DFT results

Formula & Symmetry & Case & Method & Result \\
\hline
WFeCo$_{2}$ & P4/mmm, no. 123 & point defect Ru$_{Fe}$, 1 in 8 & HSE06 & D(E) averaged from about 0.4 eV below to about 0.4 eV above E$_{F}$ 0.292 states/eV per atom \\
Lu5Sn3 & P63/mcm & Ti substituting for Lu (8-fold site), 10% Ti & HSE06 & D(E) averaged from about 0.4 eV below to about 0.4 eV above E$_{F}$ 0.354 states/eV per atom; spin polarisation of the electronic states near the Fermi level 18.79 % \\
ZrTiTe4 & P2/m & Sb substituting for Zr, 1 in 4 & HSE06 & D(E) averaged from about 0.4 eV below to about 0.4 eV above E$_{F}$ 0.211 states/eV per atom \\
Sr$_{2}$Rh$_{4}$AgSb$_{3}$ & P$\bar{4}$m2, no. 115 & point defect Au$_{Rh}$ (site 1 of 3), 1 in 16 & PBEsol & D(E) averaged from about 0.4 eV below to about 0.4 eV above E$_{F}$ 0.646 states/eV per atom \\
Ge$_{3}$Sb$_{2}$SeTe$_{5}$ & Cm, no. 8 & point defect Cu$_{i}$[0], 33-atom cell & rVV10 & D(E) averaged from about 0.4 eV below to about 0.4 eV above E$_{F}$ 0.383 states/eV per atom \\
Ru$_{2}$PtGa$_{4}$ & I4/mmm, no. 139 & point defect Ru$_{Ga}$[0], 28-atom cell & r2SCAN & D(E) averaged from about 0.4 eV below to about 0.4 eV above E$_{F}$ 0.492 states/eV per atom \\
Ta$_{3}$AsP$_{2}$ & P$\bar{6}$m2, no. 187 & - & PBEsol & D(E) averaged from about 0.4 eV below to about 0.4 eV above E$_{F}$ 0.188 states/eV per atom \\
Pd$_{6}$Ga$_{8}$Al & R$\bar{3}$, no. 148 & - & HSE06 & D(E) averaged from about 0.4 eV below to about 0.4 eV above E$_{F}$ 0.199 states/eV per atom \\
Hf2TiSe2Te4 & - & As substituting for Te (next to 3 Hf) in a sheet, 1 in 12 & r2SCAN & D(E) averaged from about 0.4 eV below to about 0.4 eV above E$_{F}$ 0.188 states/eV per atom \\
Ta$_{2}$Nb$_{4}$CN$_{5}$ & C2/m, no. 12 & point defect v$_{Nb}$[0] (next to 6 N), 36-atom cell & optB88-vdW & D(E) averaged from about 0.4 eV below to about 0.4 eV above E$_{F}$ 0.303 states/eV per atom \\
Ti2GaC & R-3m & neutral Ga vacancy, 64-atom cell & PBEsol & D(E) averaged from about 0.4 eV below to about 0.4 eV above E$_{F}$ 0.437 states/eV per atom \\
La2RhAu3Zn4 & P-4m2 & neutral La-on-Au antisite (4-fold site), 30-atom cell & HISS & D(E) averaged from about 0.4 eV below to about 0.4 eV above E$_{F}$ 0.480 states/eV per atom \\